Simulation summary

crystal & symmetry & method & result \\
\hline
Ti3MoIn2 & No. 65 & DFT-r2SCAN & incompressibility 127 GPa \\
Ag7Bi3 & C2/m & DFT-PBEsol & enthalpy of formation 0.08 eV per atom \\